Relaxed structures from a DFT study of Ru substituting for Ni at the (111) twin boundary in MnP-type NiSi

They can include metastable forms and reference structures, such as a clean host or a free molecule. Learned potentials proposed many of the starting structures, and made any amorphous part.

A bicrystal and its third vector (Ni119RuSi120), relaxed in r2SCAN:
240
Lattice="10.3848 6.2326 0 -7.9396 6.2326 0 0 0 25.4163" pbc="T T T"
Ni 0.097 1.311 0
Ni -0.795 5.011 0
Ni 5.312 5.012 0
Ni -1.734 7.544 0
Ni 4.377 7.543 0
Ni 3.482 11.243 0
Si -4.028 7.244 1.133
Si 2.078 7.243 1.133
Si 8.188 7.244 1.133
Ni 2.179 2.552 1.297
Si -0.037 3.243 1.3
Si -2.482 4.261 1.333
Si 3.625 4.262 1.333
Ni 0.346 8.784 1.298
Ni 6.456 8.784 1.299
Si -1.869 9.477 1.3
Si 4.241 9.475 1.3
Si 1.795 10.493 1.333
Ni -4.704 5.041 1.541
Ni 1.404 5.04 1.542
Ni 7.513 5.04 1.54
Si -6.441 6.581 1.648
Si -0.334 6.58 1.651
Si 5.776 6.58 1.653
Ni -2.554 6.246 2.483
Ni 3.553 6.246 2.483
Ni 9.663 6.245 2.482
Ni -1.699 2.526 2.759
Ni -3.53 8.76 2.76
Ni 2.579 8.758 2.758
Si 2.136 2.174 3.499
Si 0.307 8.407 3.501
Si 6.414 8.407 3.502
Ni 0.426 3.694 3.668
Ni -1.403 9.926 3.666
Ni 4.702 9.926 3.67
Si -4.291 5.478 3.803
Si 1.817 5.479 3.802
Si 7.924 5.483 3.802
Si -1.825 4.498 3.886
Si 4.285 4.5 3.886
Si 2.451 10.73 3.885
Ni -6.521 6.24 3.997
Ni -0.414 6.241 4.001
Ni 5.695 6.241 4.001
Si -0.306 1.531 4.246
Si -2.137 7.766 4.245
Si 3.972 7.765 4.247
Ni -4.392 7.479 4.988
Ni 1.716 7.477 4.989
Ni 7.823 7.481 4.995
Ni -3.541 3.737 5.244
Ni 2.567 3.739 5.237
Ni 0.733 9.973 5.242
Si 0.308 3.431 5.952
Si -1.526 9.666 5.953
Si 4.584 9.662 5.955
Ni -1.397 4.962 6.169
Ni 4.707 4.965 6.173
Ni 2.878 11.194 6.168
Si -6.113 6.725 6.31
Si -0.007 6.732 6.314
Si 6.101 6.727 6.317
Si -3.653 5.731 6.39
Si 2.454 5.73 6.392
Si 8.564 5.733 6.39
Ni -0.426 1.263 6.535
Ni -2.262 7.494 6.532
Ni 3.847 7.495 6.536
Si 3.974 2.796 6.748
Si -2.132 2.795 6.755
Si 2.138 9.024 6.75
Ni 1.718 2.487 7.457
Ni -0.123 8.724 7.47
Ni 5.992 8.716 7.467
Ni -5.373 4.979 7.711
Ni 0.732 4.979 7.712
Ni 6.843 4.98 7.713
Si -1.521 4.692 8.459
Si 4.581 4.692 8.461
Si 2.759 10.924 8.455
Ni -3.246 6.212 8.706
Ni 2.855 6.216 8.707
Ni 8.98 6.218 8.703
Si 0 1.735 8.815
Si 4.277 7.948 8.82
Si -1.839 7.955 8.817
Si -5.475 6.979 8.897
Si 0.629 6.981 8.899
Si 6.747 6.975 8.908
Ni -2.252 2.531 9.039
Ni 3.857 2.528 9.035
Ni 2.023 8.765 9.036
Si -3.964 4.047 9.204
Si 2.141 4.045 9.202
Si 0.314 10.288 9.204
Ni -0.122 3.708 9.949
Ni 5.983 3.695 9.939
Ni 4.153 9.93 9.937
Ni -7.208 6.219 10.217
Ni -1.106 6.215 10.22
Ni 5.017 6.211 10.22
Si -3.329 5.867 11.053
Si 2.781 5.898 11.057
Si 8.895 5.889 11.054
Ni -5.069 7.408 11.157
Ni 1.044 7.425 11.157
Ni 7.156 7.426 11.173
Si 0.658 1.969 11.374
Si 4.321 2.941 11.401
Si -1.787 2.99 11.407
Ni -4.013 3.663 11.407
Ni 2.088 3.683 11.416
Si -1.174 8.198 11.378
Si 4.914 8.188 11.383
Si 2.481 9.248 11.398
Ni 0.272 9.914 11.405
Si -5.744 5.207 11.573
Si 0.363 5.227 11.575
Si 6.508 5.221 11.562
Ni -1.03 1.225 12.708
Ni -1.927 4.916 12.707
Ru 4.238 4.952 12.708
Ni -2.856 7.418 12.708
Ni 3.197 7.519 12.708
Ni 2.361 11.177 12.707
Si -5.744 5.206 13.843
Si 0.362 5.227 13.841
Si 6.508 5.221 13.854
Si 0.659 1.967 14.041
Si 4.32 2.941 14.015
Si -1.788 2.99 14.008
Ni -4.014 3.662 14.009
Ni 2.087 3.682 14
Si -1.174 8.197 14.037
Si 4.914 8.187 14.033
Si 2.48 9.249 14.017
Ni 0.272 9.913 14.011
Ni 7.156 7.425 14.243
Ni -5.069 7.407 14.26
Ni 1.045 7.425 14.259
Si -3.328 5.866 14.363
Si 2.781 5.898 14.359
Si 8.896 5.888 14.361
Ni -7.208 6.219 15.2
Ni -1.106 6.214 15.197
Ni 5.017 6.21 15.197
Ni -0.122 3.707 15.466
Ni 5.984 3.694 15.478
Ni 4.154 9.929 15.479
Si -3.964 4.046 16.212
Si 2.141 4.045 16.214
Si 0.314 10.288 16.212
Ni -2.252 2.532 16.376
Ni 3.857 2.528 16.38
Ni 2.023 8.765 16.378
Si -5.475 6.979 16.519
Si 0.629 6.981 16.517
Si 6.747 6.975 16.508
Si -0.001 1.735 16.601
Si 4.277 7.948 16.597
Si -1.839 7.955 16.6
Ni -3.247 6.212 16.71
Ni 2.855 6.215 16.708
Ni 8.979 6.218 16.712
Si -1.521 4.691 16.956
Si 4.581 4.691 16.955
Si 2.759 10.924 16.96
Ni -5.373 4.979 17.705
Ni 0.732 4.978 17.705
Ni 6.844 4.981 17.704
Ni -0.123 8.723 17.946
Ni 5.991 8.715 17.949
Ni 1.718 2.486 17.96
Si -2.132 2.795 18.661
Si 3.974 2.796 18.667
Si 2.139 9.024 18.665
Ni -0.426 1.262 18.882
Ni -2.262 7.494 18.885
Ni 3.847 7.495 18.88
Si -3.653 5.731 19.026
Si 2.454 5.73 19.024
Si 8.564 5.733 19.026
Si -6.114 6.725 19.107
Si -0.008 6.731 19.102
Si 6.101 6.727 19.099
Ni -1.397 4.962 19.246
Ni 4.708 4.964 19.243
Ni 2.878 11.194 19.247
Si 0.308 3.431 19.466
Si -1.527 9.665 19.464
Si 4.584 9.662 19.462
Ni -3.541 3.737 20.172
Ni 2.567 3.74 20.179
Ni 0.732 9.973 20.173
Ni -4.393 7.478 20.428
Ni 1.715 7.477 20.426
Ni 7.823 7.48 20.421
Si -0.306 1.532 21.171
Si -2.137 7.766 21.172
Si 3.971 7.765 21.169
Ni -6.52 6.239 21.419
Ni -0.413 6.241 21.415
Ni 5.696 6.241 21.415
Si -1.824 4.498 21.529
Si 4.285 4.5 21.53
Si 2.451 10.73 21.53
Si -4.29 5.477 21.614
Si 1.817 5.479 21.615
Si 7.924 5.482 21.615
Ni 4.702 9.926 21.748
Ni 0.426 3.693 21.75
Ni -1.403 9.926 21.752
Si 2.136 2.173 21.917
Si 0.307 8.407 21.915
Si 6.414 8.407 21.914
Ni -1.699 2.526 22.657
Ni -3.531 8.76 22.657
Ni 2.578 8.758 22.658
Ni -2.554 6.245 22.932
Ni 3.553 6.246 22.933
Ni 9.663 6.244 22.934
Si -6.441 6.581 23.767
Si -0.334 6.58 23.764
Si 5.776 6.58 23.763
Ni -4.704 5.041 23.875
Ni 1.404 5.04 23.875
Ni 7.513 5.04 23.877
Ni 2.179 2.552 24.12
Si -0.037 3.243 24.116
Si -2.482 4.261 24.083
Si 3.625 4.262 24.084
Ni 0.346 8.784 24.118
Ni 6.456 8.784 24.117
Si -1.869 9.477 24.117
Si 4.241 9.475 24.116
Si 1.795 10.493 24.083
Si -4.028 7.244 24.283
Si 2.078 7.243 24.284
Si 8.188 7.244 24.283

A bicrystal and its third vector (Ni39RuSi40), relaxed in r2SCAN:
80
Lattice="6.1081 0 0.0001 -1.8314 6.2326 -0.0001 0.0003 -0.0002 25.4312" pbc="T T T"
Ni 0.098 1.31 0.001
Ni -0.798 5.012 0.001
Si 3.909 1.012 1.134
Ni 2.178 2.552 1.299
Si -0.037 3.243 1.3
Si 3.625 4.261 1.334
Ni 1.404 5.04 1.54
Si 1.5 0.348 1.653
Ni 5.387 0.014 2.481
Ni 4.409 2.526 2.759
Si 2.137 2.178 3.502
Ni 0.426 3.697 3.667
Si 1.816 5.484 3.801
Si 4.283 4.5 3.887
Ni 1.417 0.011 4.001
Si -0.307 1.534 4.244
Ni 3.545 1.251 4.993
Ni 2.565 3.743 5.244
Si 0.306 3.433 5.952
Ni -1.4 4.966 6.173
Si 1.824 0.499 6.317
Si 2.455 5.736 6.39
Ni 5.681 1.264 6.532
Si 3.972 2.797 6.753
Ni 1.711 2.49 7.469
Ni 0.738 4.98 7.706
Si 4.588 4.693 8.463
Ni 2.863 6.215 8.707
Si -0.002 1.721 8.818
Si 2.466 0.745 8.9
Ni 3.858 2.53 9.038
Si 2.145 4.048 9.206
Ni -0.11 3.702 9.934
Ni -1.092 6.222 10.22
Si 2.782 5.901 11.059
Ni 2.872 1.194 11.16
Si 0.642 1.964 11.395
Si 4.319 2.981 11.398
Ni 2.084 3.683 11.418
Si 0.387 5.231 11.567
Ni 5.035 1.269 12.717
Ru 4.243 4.976 12.717
Si 0.388 5.23 13.866
Si 0.643 1.963 14.038
Si 4.319 2.981 14.036
Ni 2.084 3.683 14.016
Ni 2.872 1.194 14.274
Si 2.783 5.901 14.375
Ni -1.091 6.221 15.213
Ni -0.11 3.702 15.5
Si 2.146 4.047 16.228
Ni 3.859 2.53 16.395
Si 2.466 0.745 16.534
Si -0.001 1.72 16.615
Ni 2.864 6.215 16.727
Si 4.588 4.692 16.971
Ni 0.738 4.98 17.728
Ni 1.711 2.49 17.965
Si 3.973 2.797 18.681
Ni 5.681 1.264 18.901
Si 2.456 5.736 19.044
Si 1.825 0.498 19.117
Ni -1.4 4.966 19.261
Si 0.306 3.433 19.482
Ni 2.565 3.742 20.19
Ni 3.545 1.251 20.44
Si -0.306 1.533 21.19
Ni 1.418 0.01 21.432
Si 4.284 4.499 21.547
Si 1.817 5.484 21.633
Ni 0.427 3.696 21.767
Si 2.137 2.177 21.931
Ni 4.41 2.526 22.675
Ni 5.387 0.014 22.953
Si 1.5 0.347 23.781
Ni 1.404 5.04 23.894
Ni 2.178 2.552 24.134
Si -0.037 3.243 24.134
Si 3.626 4.26 24.099
Si 3.909 1.011 24.3
